1. monoclinic O2Zr (P2_1/c), point defect C_O, threefold-coordinated O site, -2 charge state: HSE06 hybrid DFT minimum carbon–zirconium separation r_min 2.01 Å, k_stretch(C–Zr) for the nearest Zr 14.5 eV/Å², separation of carbon from its 2nd nearest neighbouring zirconium atom 2.04 Å, C–Zr stretching force constant for the 2nd nearest Zr atom 12.0 eV/Å², C–Zr distance (3rd nearest Zr atom) 2.08 Å, spring constant for stretching between carbon and the 3rd closest zirconium atom 9.6 eV/Å²